{"formula": "Ta2Cr2MoFe", "sg": "C2/m", "xc": "SevenNet-0 (machine-learned potential)", "transverse elastic wave velocity in the polycrystal [km s⁻¹]": 2.032, "Debye temperature from elastic constants [K]": 280.7}
{"formula": "Co5Ag3", "sg": "Imm2", "case": "(100) surface plane, 6.6 Å slab", "xc": "PBEsol", "work function φ [eV]": 4.4}
{"formula": "ordered Cd0.2Zn0.8Se0.4Te0.6", "sg": "R3m", "xc": "Stillinger-Weber (force field)", "modulus of rigidity (Hill average) [GPa]": 24.61, "Young's modulus E in the Hill approximation [GPa]": 65.03, "elastic stiffness coefficient c11 [GPa]": 99.67, "elastic stiffness coefficient c12 [GPa]": 46.85, "elastic stiffness coefficient c13 [GPa]": 39.88, "elastic stiffness coefficient c33 [GPa]": 94.34}
{"formula": "Pd4Ag5", "sg": "I4/mmm", "case": "Cd atom occupying an Ag lattice site (CdAg) (next to 6 Ag and 6 Pd), on 1 of 15 sublattice sites", "xc": "AM05", "remark": "doubtful", "electronic DOS in a window of about ±0.4 eV centered on the Fermi energy [states/eV per atom]": 0.492}
{"formula": "SrZn2AlSi", "sg": "I4mm", "case": "neutral Si vacancy, 25-atom cell, from the pure elements", "xc": "r2SCAN+SOC", "ΔEf [eV]": 1.9}
{"formula": "BaVAsO6", "sg": "P312", "case": "(11-20) surface, 5.0 Å film", "xc": "HISS", "E_vac − E_CBM [eV]": 4.0}
{"formula": "Ti2InS", "sg": "R-3m", "case": "Zr atom occupying a Ti lattice site (ZrTi), on 1 of 14 sublattice sites", "xc": "HSE06", "electronic DOS in a window of about ±0.4 eV centered on the Fermi energy [states/eV per atom]": 0.590}
{"formula": "rhombohedral BaTiO3", "sg": "R3m", "case": "Sr substituting for Ti, 1 in 7", "xc": "HSE06", "calculated max. energy gap near EF [eV]": 3.765, "calculated HOMO-LUMO gap [eV]": 0.000, "net magnetic moment of the simulation cell (spin only) [Bohr magnetons]": 2, "maximum atom-resolved spin moment [Bohr magnetons]": 0.192, "experimental value": "undoped BaTiO3 (perovskite): band gap 3.4 eV (thermal gap (electron-hole ionisation enthalpy), extrapolated to 0 K)"}
{"formula": "Mn2CoGe", "sg": "F-43m", "xc": "r2SCAN+rVV10", "remark": "doubtful: the run may have ended in a false, metastable or unconverged electronic or spin state", "electronic DOS in a window of about ±0.4 eV centered on the Fermi energy [states/eV per atom]": 0.602, "degree of spin polarisation around EF [%]": -38.24, "maximum atom-resolved spin moment [Bohr magnetons]": 3.830}
{"formula": "YRhBi2", "sg": "P4/nmm", "xc": "r²SCAN", "electronic DOS in a window of about ±0.4 eV centered on the Fermi energy [states/eV per atom]": 0.641}
{"formula": "InGa4N2As3", "sg": "R3m", "case": "(11-20) surface plane, 5.6 Å slab", "xc": "PBEsol", "remark": "doubtful: the cell's symmetry or starting geometry may have kept it from a lower structure", "surface energy per unit area [J m-2]": 0.4}
{"formula": "Zr3Nb2MoN6", "sg": "P-6m2", "case": "neutral Mo vacancy defect (VMo), cell size N_atoms = 48", "xc": "r²SCAN", "electronic DOS in a window of about ±0.4 eV centered on the Fermi energy [states/eV per atom]": 0.407}
{"formula": "NbMo3W2CN5", "sg": "Pm", "xc": "r²SCAN", "crystal density [g/cm3]": 11.18, "⟨dNN⟩ [Å]": 2.166, "lattice constant a [Å]": 5.004, "lattice constant b [Å]": 2.889, "unit-cell parameter c [Å]": 8.534, "lattice angle β of the conventional cell [degrees]": 90.12}
{"formula": "Sr2Sn3O8", "sg": "C2/m", "case": "P atom occupying an O lattice site (PO) (site 2 of 3), on 1 of 16 sublattice sites", "xc": "r²SCAN", "lattice constant a [Å]": 12.30, "lattice constant b [Å]": 6.547, "unit-cell parameter c [Å]": 5.424, "⟨d⟩ from the doped site to its 2 NNs [Å]": 2.503, "ΔV_atom/V_atom [%]": 3.621}
{"formula": "Ti4Mo3", "sg": "C2/m", "case": "(100) surface, 9.5 Å film", "xc": "r2SCAN+SOC", "remark": "doubtful: it includes the strain energy of another functional's geometry", "surface energy per unit area [J m-2]": 2.6}
{"formula": "CsCu4S3", "sg": "P4/mmm", "case": "Cl substituting for S (8-fold site), 16.7% Cl", "xc": "LDA+SOC", "remark": "doubtful: the average over energy may be far from the value at the Fermi level itself, and can even change the other way", "electronic DOS in a window of about ±0.4 eV centered on the Fermi energy [states/eV per atom]": 0.407}